Crystal	Space group	Case	Theory	Remark	Result
Y-Au compound Y3Au5	P-62m, #189	(10-10) surface plane, 12.6 Å film	PBEsol	-	vacuum work function 3.55 eV
MgMnVP2O8F2	P-1	-	r²SCAN	-	maximum spin magnetic moment on a single atom 3.813 μ_B
Ta-Co-Ni compound TaCo2Ni	I-4m2, #119	(100) surface plane, 9.0 Å film	HSE06	-	D(E) averaged from about 0.2 eV below to about 0.2 eV above E_F 0.279 states/eV per atom; spin polarisation of the electronic states near the Fermi level -6.75 %; maximum spin magnetic moment on a single atom 1.990 μ_B
strontium gold germanide (SrAu3Ge)	C2/m, #12	neutral Ge vacancy, 30-atom cell	WC	-	D(E) averaged from about 0.4 eV below to about 0.4 eV above E_F 0.355 states/eV per atom
Sc3Pd2Zn	P4/mmm	(110) surface, 4.7 Å film	HSEsol	doubtful	D(E) averaged from about 0.2 eV below to about 0.2 eV above E_F 0.549 states/eV per atom
AlB2P3	Pmm2	Ge substituting for Al, 1 in 8	LDA	-	calculated occupied-unoccupied gap 0.000 eV
Rh5Pt	P4/mmm	(110) surface, 7.6 Å film	vdW-DF-cx	-	D(E) averaged from about 0.2 eV below to about 0.2 eV above E_F 1.843 states/eV per atom
zirconium nickel sulfide (Zr4NiS8)	C2/m, #12	(100) surface plane, 8.4 Å film	PBEsol	-	mean nearest-neighbor separation 2.400 Å; height difference between the highest and lowest nuclei in the film 7.912 Å; shortest interatomic distance 2.290 Å